DFT results

Formula & Theory & S(products) − S(reactants) at 298 K and 1 bar [J/(mol K)] & ZPE correction to ΔH$_{rxn}$ [kJ mol⁻¹] \\
\hline
the gas-phase addition MoOCl4 + H2O → Mo(OH)2Cl4 & ωB97X-D3(BJ) & -148.1 & 7.9 \\